Computed values

We ran rVV10 on Sn₃ZrS₇Se (space group P3m1, no. 156) and found that its elastic stiffness constant C13 is 14.95 GPa, its elastic stiffness constant C33 is 35.05 GPa, its elastic stiffness constant C44 is 9.53 GPa and its VRH Poisson's ratio is 0.259.